Crystal & Space group & Method & Remark & Shortest interatomic distance d_min [Å] \\
\hline
PbSnSSe & Cm, No. 8 & HSE06 hybrid DFT & - & 2.552 \\
Sc2Zr3Ni2 & C2/m, No. 12 & r2SCAN meta-GGA & - & 2.576 \\
Tl5Cl3Br2 & C2/m & HSE06 hybrid DFT & - & 3.070 \\
Ti5TaN6 & C2/m, No. 12 & r2SCAN meta-GGA & - & 2.101 \\
CoRhAs2 & P21/m, No. 11 & r2SCAN meta-GGA & - & 2.282 \\
Ag2PbBr4 & C2/m, No. 12 & DFT (PBEsol) & - & 2.572 \\
RhPtPd4 & C2/m, No. 12 & r2SCAN meta-GGA & - & 2.653 \\
digallium tetraiodide (GaI2) & C2, No. 5 & HSE06 hybrid DFT & - & 2.558 \\
InGaBi2 & C2/m, No. 12 & DFT (PBEsol) & - & 2.780 \\
germanium(IV) oxide (GeO2) & C2/m, No. 12 & HSE06 hybrid DFT & - & 1.877 \\
Sc2AgGa2 & C2/m & r2SCAN meta-GGA & - & 2.464 \\
PtPdTe4 & C2/m & r2SCAN meta-GGA & - & 2.699 \\
Sc8FeCu2 & C2/m, No. 12 & r2SCAN meta-GGA & - & 2.561 \\
K2ThAu2Te4 & C2/m, No. 12 & HSE06 hybrid DFT & - & 2.697 \\
Cd3Hg2S2Te3 & Cm, No. 8 & r2SCAN meta-GGA & - & 2.549 \\
Ga5PAs3Sb & Cm & HSE06 hybrid DFT & - & 2.371 \\
Ca2Zn3In & Cm, No. 8 & r2SCAN meta-GGA & - & 2.614 \\
Pd7Al3 & C2/m, No. 12 & r2SCAN meta-GGA & - & 2.532 \\
Mn4CuO8 & C2/m, No. 12 & DFT (PBEsol) & - & 1.873 \\
Ag5Cu & Cm, No. 8 & r2SCAN meta-GGA & - & 2.730 \\
CaZn3Ge2 & C2/m & r2SCAN meta-GGA & - & 2.484 \\
Ca2AgGaN & P21/m, No. 11 & r2SCAN meta-GGA & - & 1.939 \\
Au7Ag2In2 & C2/m, No. 12 & r2SCAN meta-GGA & - & 2.732 \\
NbPtGe & P21/m, No. 11 & r2SCAN meta-GGA & - & 2.406 \\
W2P3 & C2/m, No. 12 & r2SCAN meta-GGA & - & 2.233 \\
Ba4TeI4 & C2/m, No. 12 & DFT (PBEsol) & - & 3.325 \\
double perovskite MgLa2ZrO6 & - & HSE06 hybrid DFT & - & 2.079 \\
Li3Tl2Br5 & C2/m & HSE06 hybrid DFT & - & 2.511 \\
SnSiTe3 & C2/m, No. 12 & DFT (PBEsol) & - & 2.517 \\
Fe2Pt4Pd3 & C2/m, No. 12 & DFT (PBEsol) & - & 2.686 \\
Cd2Mn3O8 & C2/m & HSE06 hybrid DFT & not the ground state & 1.842 \\
Ca2Hf3O8 & C2/m, No. 12 & r2SCAN meta-GGA & - & 2.023 \\